First-principles data

Task: estimate the BLYP result for MgHf2S4 (space group C2/m) (remark: doubtful: it includes the strain energy of another functional's geometry).
Answer: enthalpy of formation -1.49 eV per atom

Q: What does HSE06 give for ordered Cd<sub>0.25</sub>Hg<sub>0.25</sub>Zn<sub>0.5</sub>Te (space group Amm2, orthorhombic)?
A: The calculated width of the largest electronic gap close to E<sub>F</sub> is 1.190 eV and the calculated energy separation between the highest filled and lowest empty states is 1.190 eV.

Task: estimate the r2SCAN result for a neutral Sb-site vacancy (5-fold site) in Ag1 La2 Pd4 Sb3 (space group P-4m2, tetragonal) (supercell of 30 atoms).
Answer: N(E) within ~0.4 eV of E<sub>F</sub> 0.442 states/eV per atom

Q: What does HSE06 give for Ga4 Mn2 Y1 (space group I4/mmm, tetragonal) (remark: doubtful: it includes the strain energy of another functional's geometry)?
A: The enthalpy of formation is -0.32 eV per atom.

Q: What does r2SCAN give for the (010) surface of Hg3S2Te (space group Cc) (13.0 Å film)?
A: The electron affinity is 4.83 eV.

Task: estimate the r2SCAN result for ordered In<sub>0.5</sub>GaAl<sub>0.5</sub>Se<sub>3</sub>(110) surface (space group C2/c, monoclinic) (8.4 Å thick film).
Answer: valence band maximum below the vacuum level 6.01 eV

Q: What does HSE06 give for the (110) surface of Mg2STe (space group I-42d) (6.4 Å film)?
A: The electron affinity is 2.88 eV.

Q: What does r2SCAN give for Ag1 In1 Y4(110) surface (space group P4/mmm, tetragonal) (7.5 Å thick film)?
A: The surface energy γ is 0.93 J m⁻².

Task: estimate the BEEF-vdW result for Ca1 Hf1 La2 O6(010) surface (space group P2<sub>1</sub>/c, monoclinic) (9.0 Å thick film) (remark: doubtful: it includes the strain energy of another functional's geometry).
Answer: surface energy γ 1.04 J m⁻²

Q: What does vdW-DF-C09 give for B1 Sb2 Ti5 Zr1 (space group Amm2, orthorhombic)?
A: The N(E) within ~0.4 eV of E<sub>F</sub> is 0.627 states/eV per atom.

Task: estimate the HSE06 result for Bi1 Pd7 Te2(100) surface (space group I4/mmm, tetragonal) (4.3 Å thick film) (remark: doubtful: it includes the strain energy of another functional's geometry).
Answer: surface energy γ 0.74 J m⁻²

Q: What does PBEsol give for O4 Ti1 V1(110) surface (space group Pmma, orthorhombic) (6.6 Å thick film)?
A: The net magnetization is 0.17 μB per atom.

Task: estimate the PBEsol result for an As substitutional on S (site 3 of 5) in a sheet of ordered Hf<sub>0.5</sub>Zr<sub>0.5</sub>S<sub>1.25</sub>Te<sub>0.75</sub> (site fraction 1/15) (remark: doubtful).
Answer: work function φ 5.31 eV

Task: estimate the MACE-MPA-0 (machine-learned potential) result for O1 Sc6 Sn2(111) surface (space group Fm-3m, cubic) (10.2 Å thick film).
Answer: surface energy γ 1.10 J m⁻²

Task: estimate the r2SCAN+SOC result for a P substitutional on C (site 4 of 4) in C7 Ta5 V2 (space group R-3m, rhombohedral) (x_P = 14.3%).
Answer: N(E) within ~0.4 eV of E<sub>F</sub> 0.421 states/eV per atom

Task: estimate the LDA result for a sheet of Hf3TiS8 (space group R-3m) (3 layers).
Answer: valence band maximum below the vacuum level 6.36 eV